Computed values

Compound & Space group & System & Functional & Remark & ΔE$_{sub}$ [eV] \\
\hline
cotunnite hafnia & - & Ag$_\text{Hf}$ defect, substituted fraction x = 1/8 & mBEEF & doubtful: it includes the strain energy of another functional's geometry & 12.8 \\
NbS$_{7}$SeSn$_{3}$ & P3m1 & Ga$_\text{Sn}$ defect (site 3 of 3), substituted fraction x = 1/9 & LDA & doubtful: it includes the strain energy of another functional's geometry & 0.6 \\
titanium diselenide & - & P$_\text{Se}$ defect in a sheet, substituted fraction x = 1/24 & r²SCAN & - & 1.7 \\
CrPt$_{9}$Sc$_{2}$ & P4/mmm & Ta$_\text{Sc}$ defect, substituted fraction x = 1/4 & BEEF-vdW & doubtful: it includes the strain energy of another functional's geometry & 1.0 \\